a shorted capacitor of polar (Pca21) Hf0.5Zr0.5O2 (001) between Mo(110) electrodes, 8 cation planes thick, ordered alloy, bcc Mo strained to fit the film, abrupt single-domain model, polarization counted from cubic fluorite, with Nb in place of all the outermost cations and 1/2 O added for each outermost cation at its top interface, polarized away from the top interface by r2SCAN+rVV10 (remark: not checked against measurements) → out-of-plane electric field in the film (negative if it opposes the polarization) -3.5 MV/cm
tetragonal Au₂Y (space group I4/mmm, #139), r2SCAN structure by DFT-PBEsol → mean Fermi velocity 7.45 ×10⁵ m/s
gas-phase dissociative ionization e⁻ + SnCl2(PMe3) → SnCl2 + PMe3⁺ + 2 e⁻ by B2GP-PLYP-D3(BJ)//ωB97X-D3(BJ) (remark: not checked against measurements) → thermochemical threshold energy at 0 K 8.88 eV
Σ3 (552)/(112)[1-10] ATGB in CsCl-type RuAl by DFT-r2SCAN (remark: not checked against measurements) → work of separation 3.96 J/m²
Si4O5N2 on Si(001), Si atom (bonded to 4 Si at 2.35 to 2.37 Å; 8.9 Å into the Si from the interface) in a stack by r2SCAN ΔSCF on HSE06 geometries (remark: atoms' shifts narrowly missed their lab check; one small model of the interface; the frozen core made Si's shifts 12% too large in test molecules) → core-level Si 2p binding-energy shift (relative to the mean line inside the Si) -0.02 eV
substitutional defect Ni_Se in an unsupported 2H-MoSe₂ sheet one monolayer thick by DFT-HSE06 (remark: a hybrid suits the metal reservoir poorly; a lower bound, as the guest's own compounds aren't counted; not checked against measurements) → formation energy when neutral (Mo-rich, with Ni from fcc Ni) 1.94 eV, formation energy when neutral (Se-rich, with Ni from fcc Ni) 3.09 eV
Si(100)-(2×1), with one Cl on each dimer atom, F atom (in CF2; bonded to C; one of 2 alike) of reacted CF2 (inserted into a surface Si-Si bond), coverage 0.85 per nm² by r2SCAN+rVV10 (remark: other products may be lower) → bond length F-C 1.39 Å, height above the adsorbate-free surface's top heavy atom -0.1 Å
one calcium atom on an unsupported, defect-free monolayer of 1H-WSe₂, where it lands by r2SCAN+rVV10 (remark: this method missed its lab check) → distance from the sheet's mid-plane 3.78 Å
decomposition of chemisorbed or physisorbed CNH to surface-bound CN and H on Al/Sc-terminated Al₃Sc(111) by optB88-vdW//rev-vdW-DF2 (remark: the same calculation in rev-vdW-DF2 missed its lab check) → activation barrier from the adsorbed reactant 1.01 eV
gaseous CoCl2⁺, quintet, cation of: cobalt dichloride by ωB97X-D3(BJ) → Co-Cl distance (center to ligand) 2.026 Å, Cl-Co-Cl angle 180 degrees
capacitor at V = 0 (film: wurtzite AlN (0001), both electrodes: TiN (111) with Ti termination), 16 cation planes thick, rock-salt TiN strained to fit the film, abrupt single-domain model by PBEsol on r2SCAN+rVV10 geometries (remark: the same calculation in HSE06 missed its lab check; sensitive to spin) → electron barrier (interface that the polarization points away from) 1.82 eV, electron barrier (interface that the polarization points toward) 2.09 eV, hole barrier (interface that the polarization points away from) 2.41 eV, hole barrier (interface that the polarization points toward) 2.13 eV
[BF₃(OH)]- in aqueous media, tetrahedral, singlet by B3LYP-D4/C-PCM with no outer waters → highest harmonic wavenumber 3827 cm-1
gaseous GeCl2I2, name: dichlorodiiodogermane by binary-encounter-Bethe (BEB) theory on Hartree-Fock orbitals with an ωB97M-V threshold (remark: not checked against measurements) → total electron-impact ionization cross section at 70 eV 18.3 Å², total electron-impact ionization cross section at 100 eV 17.1 Å², total electron-impact ionization cross section at 200 eV 12.7 Å², total electron-impact ionization cross section at 500 eV 7.08 Å², total electron-impact ionization cross section at 1000 eV 4.19 Å²
BuNH2 adsorbed on Ru(0001), with a quarter layer of O in hcp hollows (2×2), coverage 0.99 per nm², intact by r2SCAN+rVV10 in VASP (remark: not checked against measurements) → adsorption energy (negative if bound) -1.98 eV
elementary step SiH₂CH₃* + * → SiHCH₃* + H* on tetragonal WSi₂(112) with Si termination by harmonic transition-state theory on RPBE//rev-vdW-DF2 (remark: the saddle has no imaginary mode on a rigid slab) → log10 of the forward rate constant in s⁻¹ (200 °C) 7.0, log10 of the forward rate constant in s⁻¹ (300 °C) 7.8, log10 of the forward rate constant in s⁻¹ (400 °C) 8.3, log10 of the backward rate constant in s⁻¹ (300 °C, per site at unit coverages) 6.6
solid Rh(C11H18P)(CO) (C11H18P has SMILES CCP(CC)CCc1cc[cH-]c1), molecular crystal, space group Pna21, 4 formula units per primitive cell by r2SCAN-D4//rev-vdW-DF2 (remark: the same calculation in rev-vdW-DF2 missed its lab check on differences between like compounds) → static sublimation energy (no vibrations) 108.7 kJ/mol, sublimation enthalpy at 298 K (estimated as the static energy minus 2RT) 103.7 kJ/mol, D4 dispersion part of the static sublimation energy 64.1 kJ/mol